First-principles data

Within DFT (PBEsol), the scandium nickel silicide Sc₃NiSi₃ (space group C2/m) (-4.5% biaxial strain in the (001) plane, other dimensions held) is found to have a density of states N(E) averaged over approximately E_F ± 0.4 eV of 0.557 states/eV per atom, a strain-induced change in total energy of 68.60 meV/atom and an average in-plane normal stress (+ tensile, − compressive) of -16.48 GPa.
Mo₃VS₂Te₆ (space group Pmm2) (+1.5% biaxial strain in the (010) plane) was studied in rev-vdW-DF2, where its density of states N(E) averaged over approximately E_F ± 0.4 eV equals 0.361 states/eV per atom and its average in-plane normal stress (+ tensile, − compressive) equals 2.116 GPa.